Formula & Space group & Method & Formation energy per atom [eV per atom] \\
\hline
Ba$_3$As$_2$S$_8$ & P2$_1$/c & r²SCAN+rVV10 & -1.33 \\
Cu$_7$Zn$_4$Al & P$\bar{1}$ & r2SCAN & -0.12 \\
Sc$_2$Ni & Fd$\bar{3}$m & r2SCAN & -0.32 \\
La$_2$RuRh$_3$ & P6$_3$/mmc & r2SCAN & -0.55 \\
Sr$_3$B$_2$Se$_6$ & C2/c & r²SCAN+rVV10 & -1.38 \\
ordered PdGa$_{0.25}$Al$_{0.75}$ & R$\bar{3}$m & r2SCAN & -0.81 \\
Hf2TaSe6 & C2/m & r²SCAN+rVV10 & -1.30 \\
LaPdAl11 & C2/m & r2SCAN & -0.28 \\
C24H22CuN4O8 & P-1 & r²SCAN+rVV10 & -0.33 \\
RuC$_4$O$_4$I$_2$ & C2/c & r²SCAN+rVV10 & -0.66 \\
Zr$_2$GaC & R3m & r2SCAN & -0.80 \\
Na3CoH6 & Pnma & r2SCAN & -0.31 \\
Ni$_5$Pt$_2$Si$_3$ & Cmc2$_1$ & r2SCAN & -0.48 \\
YRu$_4$As$_{12}$ & Im$\bar{3}$ & r2SCAN & -0.48 \\
Sr5Co & Pnma & r2SCAN & 0.18 \\
FrSb$_2$Se$_4$ & P$\bar{1}$ & r²SCAN+rVV10 & -0.59 \\
Na$_2$GeO$_2$(OH)$_2$·5H$_2$O & P2$_1$ & r²SCAN+rVV10 & -1.31 \\
HfMo$_4$ & C2/m & r2SCAN & 0.00 \\
Li2ZnI3Br & Pmn21 & r²SCAN+rVV10 & -1.15 \\
BaCaGdSbO$_6$ & C2/c & r2SCAN & -2.85 \\
Sr$_3$WO$_6$ (tristrontium tungstate) & R$\bar{3}$ & r2SCAN & -2.97 \\
CaAg$_2$Ge$_2$ & P4/nmm & r2SCAN & -0.22 \\
K$_4$NpTa$_3$O$_{12}$ & Im$\bar{3}$m & r2SCAN & -2.91 \\
NbCr$_2$Si$_6$ & C222 & r2SCAN & -0.27 \\